{"compound": "hexagonal AuLi2P", "space_group": "P63/mmc, #194", "system": "(0001) surface plane, 3.9 Å thick", "method": "DFT-PBEsol", "workfunction [eV]": 1.58}
{"compound": "MnS", "system": "(001) film, about 12 Å thick", "method": "RPBE", "remark": "not the ground state", "workfunction [eV]": 3.76}